Simulation summary

At the PBEsol level, a (110)-oriented surface of V₃Mo₂Ru (space group P4/mmm) (film thickness 6.4 Å) shows an electron work function of 4.82 eV.
At the LDA level, a neutral vacant Se site (Va_Se) in a sheet of ScSeCl (36-atom host supercell) shows an electron work function of 4.96 eV.
At the HSE06 level, the (0001) surface of PtPd3Bi8 (space group R-3) (7.8 Å film) shows an electron work function of 4.15 eV.
At the rev-vdW-DF2 level, a (101)-oriented surface of CaSc₂Pt₃ (space group P4/mmm) (film thickness 12.4 Å) shows an electron work function of 3.70 eV.